First-principles data

At the PBEsol+DMFT level, MnFeCo2Ge2 [Pmc21] shows a maximum PM-phase persistent d-shell moment of 2.997 μB and a maximum short-time (τ = 0) d-shell moment of 3.268 μB.
At the SevenNet-0 (machine-learned potential) level, tetragonal Co$_5$AgCu [I4mm] shows a volume per atom of 12 Å^3/atom.
At the DFT (LDA) level, a sheet of ScSbSe3 (+0.8% biaxial strain in its plane) (remark: doubtful) shows an ionization potential (IP) of 6.5 eV.
At the DFT-HSE06 level, tetragonal Ca$_5$Au$_4$Mg [P4/mmm] (+1.2% axial strain in the [001] direction) shows a calculated electronic band gap of 0.0 eV.
At the SOGGA level, a 2D form of GeSeTe (+1% in-plane biaxial strain) shows an electronic DOS in a window of about ±0.2 eV centered on the Fermi energy of 0.522 states/eV per atom, a strain energy of 1.824 meV per atom and a mean in-plane stress (σ$_{xx}$ + σ$_{yy}$)/2 (negative in compression) of 0.844 N/m.
At the DFT-PBEsol level, monoclinic SrMg$_5$Pb$_2$O [Cm] shows an electronic DOS in a window of about ±0.2 eV centered on the Fermi energy of 0.299 states/eV per atom.
According to r2SCAN+D3(BJ), tetragonal Nb$_3$Se$_2$ [I4/mmm] ((001) biaxial strain, ε = +1%) has an out-of-plane strain ε$_⊥$ for the (001) orientation of -0.546 %.
At the DFT-r2SCAN level, tetragonal Pd$_2$C [I4/mcm] (remark: doubtful) shows an electronic DOS in a window of about ±0.2 eV centered on the Fermi energy of 0.466 states/eV per atom.